Task: estimate the HSE06 hybrid DFT result for O7 P2 Si1 (P1̄, #2).
Answer: calculated E_gap 7.8 eV

Task: estimate the r2SCAN meta-GGA result for Li4 Mo1 O5(001) (P1̄, #2).
Answer: surface energy 0.6 J m⁻²

Task: estimate the r2SCAN meta-GGA result for Cd2 Mn1 O4 (I4/mmm, #139).
Answer: net spin moment 0.0 μ_B/atom

Task: estimate the r2SCAN+U result for Sr2YCoO5 (P21).
Answer: enthalpy of formation -2.8 eV per atom

Task: estimate the r2SCAN+rVV10 result for MnP-type RuP.
Answer: largest site-resolved magnetic moment 0.25 Bohr magnetons, μ_0M_s 0.00 T, spin polarization ratio at the Fermi energy (absolute value) 0.00 % and energy of the lowest non-ferromagnetic order relative to the ferromagnetic state -8 meV per magnetic atom

Task: estimate the r2SCAN meta-GGA result for Ca5 P4 V1 (Cm, #8).
Answer: volume 25 Å³ per atom

Task: estimate the r2SCAN meta-GGA result for Co7 Ge1 (C2/m, #12).
Answer: bulk modulus K 187 GPa

Q: What does r2SCAN meta-GGA give for Be2 Cd1 O3 (Pbcn, #60)?
A: The enthalpy of formation is -2.3 eV per atom.